DFT results

Pd8Te in I4/mmm by DFT (r2SCAN) -> crystallographic density D_x 11.60 g cm⁻³, formation energy ΔE_cp relative to the most competing phases 12 meV atom⁻¹, atomisation energy per atom 4.02 eV per atom, total density of states (TDOS) at E_F 0.99 per eV per atom
C48Cr47P in P-62m by DFT-PBEsol -> crystallographic density D_x 6.55 g cm⁻³, formation energy ΔE_cp relative to the most competing phases 95 meV atom⁻¹, total density of states (TDOS) at E_F 0.33 per eV per atom
Ir3NiSi2 in P21/m by DFT (r2SCAN) -> crystallographic density D_x 14.93 g cm⁻³, formation energy ΔE_cp relative to the most competing phases 59 meV atom⁻¹, atomisation energy per atom 6.39 eV per atom, total density of states (TDOS) at E_F 0.53 per eV per atom
Co13Fe4Sm2 in R3m by DFT (r2SCAN) -> crystallographic density D_x 8.63 g cm⁻³, formation energy ΔE_cp relative to the most competing phases 58 meV atom⁻¹, total density of states (TDOS) at E_F 0.79 per eV per atom
GdInO3 in P63/mmc by DFT (r2SCAN) -> crystallographic density D_x 7.32 g cm⁻³, formation energy ΔE_cp relative to the most competing phases 20 meV atom⁻¹, atomisation energy per atom 5.76 eV per atom
half-Heusler PtSbY by DFT (r2SCAN) -> crystallographic density D_x 9.44 g cm⁻³, formation energy ΔE_cp relative to the most competing phases -173 meV atom⁻¹, atomisation energy per atom 5.47 eV per atom
Fe3Ga2 in R-3m by DFT (r2SCAN) -> crystallographic density D_x 7.44 g cm⁻³, formation energy ΔE_cp relative to the most competing phases 64 meV atom⁻¹, atomisation energy per atom 3.99 eV per atom, total density of states (TDOS) at E_F 0.48 per eV per atom
H3O5V2 in Cm by r²SCAN+D4 -> crystallographic density D_x 3.61 g cm⁻³, formation energy ΔE_cp relative to the most competing phases 4 meV atom⁻¹ [experimental value: H3O5V2 (häggite, C2/m): density 3.53 g/cm³ (from X-ray cell)]
N4YZr3 in Pm-3m by DFT-PBEsol -> crystallographic density D_x 7.06 g cm⁻³, formation energy ΔE_cp relative to the most competing phases 43 meV atom⁻¹, total density of states (TDOS) at E_F 0.28 per eV per atom
N5ScTi4 in Immm by DFT (r2SCAN) -> crystallographic density D_x 5.19 g cm⁻³, formation energy ΔE_cp relative to the most competing phases 13 meV atom⁻¹, atomisation energy per atom 6.65 eV per atom, total density of states (TDOS) at E_F 0.37 per eV per atom
Pb7SnTe8 in Fm-3m by r²SCAN+rVV10 -> crystallographic density D_x 7.93 g cm⁻³, formation energy ΔE_cp relative to the most competing phases 2 meV atom⁻¹, atomisation energy per atom 3.29 eV per atom
Be3Ni in I4/mmm by DFT (r2SCAN) -> crystallographic density D_x 4.26 g cm⁻³, formation energy ΔE_cp relative to the most competing phases 12 meV atom⁻¹, atomisation energy per atom 4.30 eV per atom, total density of states (TDOS) at E_F 0.23 per eV per atom